Computed values

1. calcium metagermanate(101) surface (I4_1/a): r2SCAN (remark: may be polar) specific surface energy 1.45 J/m2